trigonal WTiAl10 intermetallic (space group P312) / r²SCAN / average DOS within approximately ±0.4 eV of the Fermi level 0.472 states/eV per atom
orthorhombic YLuCo2C2 (yttrium lutetium cobalt carbide) (space group Fmmm) / GGA-PBEsol / average DOS within approximately ±0.4 eV of the Fermi level 0.655 states/eV per atom / spin polarisation in the vicinity of the Fermi level -23.05 % / arithmetic mean of the Voigt and Reuss shear moduli 66.57 GPa / VRH Young's modulus 174.7 GPa / largest normal-mode wavenumber at the simulation cell's Brillouin-zone center 878.4 cm^-1 / largest atomic spin magnetic moment 0.372 μ_B
hexagonal Ta2PtAl3 intermetallic (space group P63/mmc), at the lattice parameters of Ta2NiAl3 / HSE / average DOS within approximately ±0.4 eV of the Fermi level 0.269 states/eV per atom
cubic Co2Ge (cobalt germanide) (space group Fm-3m) / r²SCAN / average DOS within approximately ±0.4 eV of the Fermi level 1.325 states/eV per atom
monoclinic CoCu2Al3 intermetallic (space group C2/m) / HSE / average DOS within approximately ±0.4 eV of the Fermi level 0.273 states/eV per atom
Co4Al4SiGe (space group C2/m) / r²SCAN / average DOS within approximately ±0.4 eV of the Fermi level 0.574 states/eV per atom / largest normal-mode wavenumber at the simulation cell's Brillouin-zone center 400.0 cm^-1 / alloy formation enthalpy from the P-3m1 parent compounds Co2Al2Si and Co2Al2Ge 1.482 meV per atom
orthorhombic Sr3Hf2TiPt6 intermetallic (space group Cmmm) / rev-vdW-DF2 / average DOS within approximately ±0.4 eV of the Fermi level 0.587 states/eV per atom
HfW2C2 (space group C2/m) / HISS / average DOS within approximately ±0.4 eV of the Fermi level 0.330 states/eV per atom
orthorhombic Zr2Mo intermetallic (space group Fmmm) / HSEsol / average DOS within approximately ±0.4 eV of the Fermi level 1.074 states/eV per atom
orthorhombic MnCoRuSn intermetallic (space group Pmmm) / r²SCAN / average DOS within approximately ±0.4 eV of the Fermi level 0.679 states/eV per atom / spin polarisation in the vicinity of the Fermi level -4.58 % / largest normal-mode wavenumber at the simulation cell's Brillouin-zone center 275.9 cm^-1 / largest atomic spin magnetic moment 3.755 μ_B / alloy formation enthalpy from the P4/mmm parent compounds MnCo2Sn and MnRu2Sn 32.62 meV per atom
trigonal Ti3Mo2Ge3C8 (space group P3m1), at the lattice parameters of Ti3Mo2Si3C8 / GGA-PBEsol / average DOS within approximately ±0.4 eV of the Fermi level 0.305 states/eV per atom
AlB2-type HfB2 / v2-sregTM / average DOS within approximately ±0.4 eV of the Fermi level 0.095 states/eV per atom
tetragonal Y3ZnAl2 intermetallic (space group P4/mmm) / r²SCAN / average DOS within approximately ±0.4 eV of the Fermi level 0.486 states/eV per atom
orthorhombic BaPtGaSn2 intermetallic (space group Fmm2) / HSE / average DOS within approximately ±0.4 eV of the Fermi level 0.299 states/eV per atom
orthorhombic Ti2HfIn intermetallic (space group Cmmm) / optB86b-vdW / average DOS within approximately ±0.4 eV of the Fermi level 1.241 states/eV per atom
tetragonal PdPtNi2GeSi (space group P4mm) / mBEEF / average DOS within approximately ±0.4 eV of the Fermi level 0.197 states/eV per atom